First-principles data

- Sc3Ti3N5 (P21/m): r²SCAN ρ 4.64 g cm⁻³, E_hull (compound itself excluded from the hull) 43 meV per atom, E_coh per atom 6.46 eV per atom, Fermi-level density of states 0.35 per eV per atom
- NiPd3Sb4 (P2/m): OFR2 ρ 9.24 g cm⁻³, Fermi-level density of states 0.44 per eV per atom
- V2W (I4/mmm): r²SCAN ρ 11.24 g cm⁻³, E_hull (compound itself excluded from the hull) 9 meV per atom, E_coh per atom 5.82 eV per atom, Fermi-level density of states 1.17 per eV per atom
- Li2AcPt3 (P6/mmm): r²SCAN ρ 13.07 g cm⁻³, E_hull (compound itself excluded from the hull) -50 meV per atom, E_coh per atom 4.85 eV per atom, Fermi-level density of states 0.46 per eV per atom
- MgHg2Cd8TcS12 (P1): HSEsol ρ 5.13 g cm⁻³, E_hull (compound itself excluded from the hull) 117 meV per atom
- Pt4Si (R-3m): r²SCAN ρ 16.84 g cm⁻³, E_hull (compound itself excluded from the hull) 135 meV per atom, E_coh per atom 5.81 eV per atom, Fermi-level density of states 0.50 per eV per atom
- SnGe2Si (Cmcm): r²SCAN ρ 4.86 g cm⁻³, E_hull (compound itself excluded from the hull) 63 meV per atom, E_coh per atom 3.86 eV per atom
- Tc3CoGe4 (R3): r²SCAN ρ 9.49 g cm⁻³, E_hull (compound itself excluded from the hull) 57 meV per atom, E_coh per atom 4.99 eV per atom, Fermi-level density of states 0.54 per eV per atom
- Sc2Hf3ZrC3N3 (P3m1): r²SCAN ρ 9.09 g cm⁻³, E_coh per atom 7.45 eV per atom, Fermi-level density of states 0.13 per eV per atom
- V19S36 (P1): r²SCAN ρ 3.49 g cm⁻³, E_hull (compound itself excluded from the hull) 25 meV per atom, E_coh per atom 4.61 eV per atom
- Ba4Ag2SiSe (P4/mmm): r²SCAN ρ 5.54 g cm⁻³, E_hull (compound itself excluded from the hull) 129 meV per atom, E_coh per atom 3.38 eV per atom, Fermi-level density of states 0.05 per eV per atom
- Nb3Mo2In2B5 (Cmcm): r2SCAN+rVV10 ρ 7.86 g cm⁻³, E_hull (compound itself excluded from the hull) 27 meV per atom, E_coh per atom 6.35 eV per atom, Fermi-level density of states 0.34 per eV per atom
- Sr5Mg8Hg4PbAs12 (C2/m): r2SCAN+rVV10 ρ 5.65 g cm⁻³, E_hull (compound itself excluded from the hull) 30 meV per atom, E_coh per atom 3.08 eV per atom
- GaAl2As3 (Cmc21): r2SCAN+rVV10 ρ 4.26 g cm⁻³, E_hull (compound itself excluded from the hull) 12 meV per atom, E_coh per atom 3.82 eV per atom
- Hf2NiGe2PS (P4/nmm): r²SCAN ρ 9.27 g cm⁻³, E_hull (compound itself excluded from the hull) 96 meV per atom, E_coh per atom 5.42 eV per atom, Fermi-level density of states 0.35 per eV per atom
- NbNi2 (Immm): revTPSS ρ 9.20 g cm⁻³, Fermi-level density of states 0.72 per eV per atom
- SrThW4Si4C2 (P4/mmm): r²SCAN ρ 10.12 g cm⁻³, E_hull (compound itself excluded from the hull) 41 meV per atom, E_coh per atom 6.47 eV per atom, Fermi-level density of states 0.39 per eV per atom
- Tl2Ni3Fe3Te6 (P-6): r²SCAN ρ 7.54 g cm⁻³, E_hull (compound itself excluded from the hull) 43 meV per atom, E_coh per atom 3.44 eV per atom, Fermi-level density of states 0.32 per eV per atom
- Mg3Ga4Al2Te12 (C2): r²SCAN ρ 4.68 g cm⁻³, E_hull (compound itself excluded from the hull) 0 meV per atom, E_coh per atom 3.06 eV per atom
- Mg2Sc2Te5 (P6_3/mmc): r2SCAN+rVV10 ρ 5.07 g cm⁻³, E_coh per atom 3.95 eV per atom
- TiGe2Si9N16 (Pm): r²SCAN ρ 3.62 g cm⁻³, E_hull (compound itself excluded from the hull) 44 meV per atom, E_coh per atom 5.77 eV per atom
- Cs10LiBiCu4Nb4Te20 (C2): r2SCAN+rVV10 ρ 5.15 g cm⁻³, E_hull (compound itself excluded from the hull) 26 meV per atom, E_coh per atom 3.45 eV per atom
- Nb10S18F3 (P3m1): r2SCAN+rVV10 ρ 3.69 g cm⁻³, E_hull (compound itself excluded from the hull) 59 meV per atom, E_coh per atom 5.50 eV per atom, Fermi-level density of states 0.21 per eV per atom
- Mg2Hg7Se2S7 (Imm2): r2SCAN+rVV10 ρ 6.63 g cm⁻³, E_hull (compound itself excluded from the hull) 53 meV per atom, E_coh per atom 2.50 eV per atom
- ScInGaO2 (R-3m): r²SCAN ρ 5.36 g cm⁻³, E_hull (compound itself excluded from the hull) 152 meV per atom, E_coh per atom 5.12 eV per atom, Fermi-level density of states 0.16 per eV per atom
- BaAc2GeSe2 (Pmma): r2SCAN+rVV10 ρ 6.64 g cm⁻³, E_hull (compound itself excluded from the hull) 18 meV per atom, E_coh per atom 5.10 eV per atom, Fermi-level density of states 0.07 per eV per atom
- Hf3ZrC4 (R-3m): r²SCAN ρ 11.08 g cm⁻³, E_hull (compound itself excluded from the hull) 2 meV per atom, E_coh per atom 7.97 eV per atom, Fermi-level density of states 0.12 per eV per atom
- LiAlGeSiN4 (Pc): r²SCAN ρ 3.88 g cm⁻³, E_hull (compound itself excluded from the hull) 13 meV per atom, E_coh per atom 5.17 eV per atom
- diamond cubic Si (Fd-3m): r²SCAN ρ 2.31 g cm⁻³, E_hull (compound itself excluded from the hull) 0 meV per atom, E_coh per atom 4.67 eV per atom; vs experiment: density 2.3 g/cm³ (298 K, rounded value), cohesive energy 450 kJ/mol (heat of vaporisation)
- Mg2Ti3Ga2C2 (P-3m1): r²SCAN ρ 4.42 g cm⁻³, E_hull (compound itself excluded from the hull) 47 meV per atom, E_coh per atom 4.88 eV per atom, Fermi-level density of states 0.41 per eV per atom
- BaSr4Sc10Zr10Sb10S5 (I4/m): r²SCAN ρ 5.50 g cm⁻³, E_hull (compound itself excluded from the hull) 45 meV per atom, E_coh per atom 4.87 eV per atom, Fermi-level density of states 0.66 per eV per atom
- CdGeN2 (Pna21): r2SCAN+rVV10 ρ 6.80 g cm⁻³, E_hull (compound itself excluded from the hull) -25 meV per atom, E_coh per atom 3.91 eV per atom